We ran optPBE-vdW on hexagonal ScPtNiGa (space group P6_3mc) and found that its average DOS within approximately ±0.2 eV of the Fermi level is 0.655 states/eV per atom.
When the tetragonal CaAg4Zn2 (101) surface (space group I4/mmm) (12.5 Å thick film) is calculated with HISS, the computed electronic band gap is 0.00 eV.